DFT results

CuAl3(010) (C2/m), t_film = 9.8 Å | DFT (PBEsol) | surface energy: 1.12 J/m2